Computed values

1. K3CeU2Te6 (space group C2/m): r²SCAN+rVV10 mean Bader basin volume V<sub>Bader</sub> of K 22.4 Å^3, mean Bader basin volume V<sub>Bader</sub> of Ce 23.1 Å^3, mean Bader basin volume V<sub>Bader</sub> of U 24.7 Å^3, mean Bader basin volume V<sub>Bader</sub> of Te 51.2 Å^3
2. SrCu4BiP2 (space group P4/mmm): r²SCAN mean Bader basin volume V<sub>Bader</sub> of Sr 18.1 Å^3, mean Bader basin volume V<sub>Bader</sub> of Cu 14.3 Å^3, mean Bader basin volume V<sub>Bader</sub> of Bi 28.3 Å^3, mean Bader basin volume V<sub>Bader</sub> of P 22.0 Å^3
3. Ru2IrGa4 (space group I4/mmm): r²SCAN mean Bader basin volume V<sub>Bader</sub> of Ru 17.6 Å^3, mean Bader basin volume V<sub>Bader</sub> of Ir 19.6 Å^3, mean Bader basin volume V<sub>Bader</sub> of Ga 12.5 Å^3
4. Rb<sub>2</sub>PuO<sub>5</sub> (space group No. 123): r²SCAN mean Bader basin volume V<sub>Bader</sub> of Rb 26.3 Å^3, mean Bader basin volume V<sub>Bader</sub> of Pu 12.4 Å^3, mean Bader basin volume V<sub>Bader</sub> of O 17.0 Å^3
5. Ca<sub>2</sub>Sc<sub>4</sub>Sb<sub>3</sub>O<sub>2</sub> (space group No. 139): r²SCAN mean Bader basin volume V<sub>Bader</sub> of Ca 14.3 Å^3, mean Bader basin volume V<sub>Bader</sub> of Sc 11.7 Å^3, mean Bader basin volume V<sub>Bader</sub> of Sb 43.3 Å^3, mean Bader basin volume V<sub>Bader</sub> of O 14.7 Å^3
6. Cs2UF6 (space group P-3m1): r²SCAN+U mean Bader basin volume V<sub>Bader</sub> of Cs 34.8 Å^3, mean Bader basin volume V<sub>Bader</sub> of U 17.2 Å^3, mean Bader basin volume V<sub>Bader</sub> of F 17.1 Å^3
7. KNa3MoO5 (space group C2/m): r²SCAN mean Bader basin volume V<sub>Bader</sub> of K 19.0 Å^3, mean Bader basin volume V<sub>Bader</sub> of Na 8.6 Å^3, mean Bader basin volume V<sub>Bader</sub> of Mo 10.0 Å^3, mean Bader basin volume V<sub>Bader</sub> of O 18.0 Å^3
8. Mn4Co11Ga5 (space group R-3m): r²SCAN mean Bader basin volume V<sub>Bader</sub> of Mn 10.4 Å^3, mean Bader basin volume V<sub>Bader</sub> of Co 11.9 Å^3, mean Bader basin volume V<sub>Bader</sub> of Ga 11.7 Å^3